Computed values

Compound; Functional; Remark; Result
AlGaN (Al fraction 0.5625)/InAlN (In fraction 0.125) interface, (0001) orientation, at the in-plane lattice constant of In0.125Al0.875N; HSE06+SOC; this method failed a lab check: barrier for holes; valence band lineup (Al0.5625Ga0.4375N measured from In0.125Al0.875N) 0.0899 eV
Zn0.125Cd0.375Mg0.5Te/InAlSb (In fraction 0.8125) interface, (110) orientation, at the in-plane lattice constant of Cd0.3125Mg0.6875Te; HSE06+SOC; -; "valence band lineup (Zn0.125Cd0.375Mg0.5Te measured from In0.8125Al0.1875Sb) -1.04 eV; calculated band gap E_g of Zn0.125Cd0.375Mg0.5Te 2.08 eV; calculated band gap E_g of In0.8125Al0.1875Sb 0.382 eV"